formula & space group & system & method & result & measured \\
\hline
F$_2$NP & Cmc2$_1$ & - & r2SCAN+rVV10 & energy above the ground-state hull 0.0 meV atom⁻¹; cohesion energy 4.49 eV per atom; ρ$_{calc}$ 2.61 g/cc & F2NP (monoclinic, high-temperature form, P21/c): density = 2.2 g/cm³ (pycnometry) \\
CdMgTe$_4$Zn$_2$ & I$\bar{4}$2m & N incorporated on the Te sublattice (N$_\text{Te}$), in the growth that favours it most & r2SCAN+rVV10 with HSE06 band edges & ΔH$_f$ (E$_F$ = E$_{VBM}$ + E$_g$/2) 1.88 eV & - \\